MACE-MPA-0 (machine-learned potential) predicts that PtNiSi2 (#31) (+4.5% biaxial strain in the (010) plane) has a ΔE vs. the undeformed cell of 34.50 meV/atom and an avg. in-plane stress (+ = tension) of 8.289 GPa.